compound & symmetry & case & functional & remark & average v$_F$ [10⁵ m/s] \\
\hline
L10 InMg & - & - & r²SCAN & doubtful & 12.99 \\
In$_2$AgZn intermetallic & P4mm, #99 & - & r²SCAN & doubtful & 11.19 \\
NbTa$_2$Mo intermetallic & F-43m, #216 & at the lattice parameters of NbW$_2$Mo & SCAN+rVV10 & doubtful & 6.534 \\
TiCuAl$_2$ intermetallic & R3m, #160 & - & HISS & doubtful & 4.550 \\